We ran DFT (r2SCAN) on CdReMn$_2$Ge$_2$ (Cccm) and found that its average distance from Re to its 10 nearest neighbors is 2.691 Å.